1. FeCoGa2 (P4/mmm): r²SCAN E(lowest collinear) − E(spin spiral) 0.0 meV per magnetic atom, spin-spiral rotation angle per unit length 0 ° per nm, angle away from parallel or antiparallel alignment for the spiral's nearest rotating spins 0.00 degrees, share of the cost of twisting the spins removed by exchange frustration 55 %
2. TiCo2As (Fm-3m): r²SCAN V/N 12.5 Å³/atom
3. Cr5Si3 (I4/mcm): r²SCAN largest atom-resolved magnetic moment 2.34 μB, magnetisation μ0M 0.00 T, magnitude of the spin polarization at the Fermi level 0.00 %, energetic preference for ferromagnetism over the lowest-lying alternative ordering -91 meV per magnetic atom
4. Ta3Ni2Ga (P2/m): r²SCAN ΔHf -0.33 eV/atom
5. Hf3P2S3 (C2/m): r2SCAN+rVV10 ΔHf -1.54 eV/atom
6. LaMg2H7 (P41212): r2SCANh calculated E_gap 3.59 eV
7. BiSnF5 (P21/c): r2SCAN+rVV10 V/N 14.9 Å³/atom
8. Mn3FeB2 (Fmm2): r²SCAN ΔHf -0.21 eV/atom
9. Pd2SeS (Pmc21), no spin: r2SCAN+rVV10 density 7.28 g cm⁻³, atomization energy per atom 4.07 eV/atom
10. ZnZrN2 (P63mc), (10-10) face, alternative slab cut: r²SCAN γ_surf 1.81 J/m2
11. ScMo3Mn8Al6C6 (Cm): r²SCAN shear modulus 104 GPa, E 239 GPa
12. MoFeGe (F-43m): r2SCAN+rVV10 ΔHf -0.06 eV/atom
13. Li2Y2FeS5 (P3m1): r²SCAN ΔHf -1.77 eV/atom
14. GdNiO3 (Pnma): r²SCAN density 8.17 g cm⁻³, E_compound − E_competing phases -66 meV/atom, atomization energy per atom 5.90 eV/atom, density of states at the Fermi energy 0.11 per eV per atom
15. Bi3ZrIr4O14 (R-3m): PBEsol V/N 12.1 Å³/atom
16. chalcopyrite AgInS2 (I-42d): r2SCAN+rVV10 density 4.91 g cm⁻³, E_compound − E_competing phases -10 meV/atom, atomization energy per atom 3.55 eV/atom [experiment: density 5 g/cm³ (chalcopyrite, X-ray)]